Within r²SCAN, an O atom (bonded to 1 In and 2 Zn; 3.66 Å from the defect) at interstitial H (charge -1; as H on metal; nearest metals Zn at 1.8 Å, In at 2.0 Å, Ga at 2.8 Å, Ga at 3.1 Å and In at 3.2 Å) in amorphous InGaZnO4 (remark: not checked against measurements; a learned potential made the glass; usually not the lowest form at this charge; without the cell's charged background, about 0.2 eV higher per unit of positive charge; with the core hole its sign may differ) is found to have an O 1s BE shift (initial state only) vs. mean O BE of the defect-free film of -0.59 eV and an initial-state ΔBE(O 1s) vs. the same atom without the defect of 0.06 eV.